Simulation summary

compound; symmetry; method; volume [Å³/atom]
Ga5AsSb4; I-4; PBEsol+D3; 27.3